formula & space group & system & method & remark & result \\
\hline
trigonal BaLuP2O8 & P-3m1, no. 164 & - & HSE & - & DOS within ~0.4 eV of E_F 0.662 states/eV per atom \\
monoclinic magnesium cadmium zinc oxide (Mg3Cd2Zn3O8) & Cm, no. 8 & at p = 12 GPa & r²SCAN & - & mean atomic volume 11.9 A^3/atom \\
tetragonal carbon diselenide (CSe2) & P42/mnm, no. 136 & - & vdW-DF3-opt2 & doubtful & electron band mass 0.93 m0 \\
YMn2Co2 & I4/mmm & -0.5% biaxial strain in the (110) plane & GGA-PBEsol & doubtful & magnetic moment 0.00 Bohr magnetons per atom \\